Computed values

| crystal | space group | system | method | remark | ballistic conductance per width [G₀/nm] | ballistic conductance per cross-sectional area [×10¹⁵ S/m²] | ratio to the bulk's ballistic conductance per area | ratio to the bulk's conductivity (at the same constant relaxation time) |
|---|---|---|---|---|---|---|---|---|
| cubic iridium (Ir) | Fm-3m | unsupported 5.12-nm-thick nanosheet with (111) faces, made, 23 atomic layers, 300 K, current along [10-1] | PBEsol + non-self-consistent spin-orbit coupling on rescaled r2SCAN geometries | not checked against measurements | 109 | 1.66 | 0.855 | 0.733 |